Computed values

F4LiSc [No. 88] was studied in HSE06 with independent particles, at 193 nm, where its HSE06 birefringence at 193 nm (if below the direct band gap) equals 0.008 and its sub-direct-gap refractive index at 193 nm calculated with the HSE06 hybrid functional equals 1.62.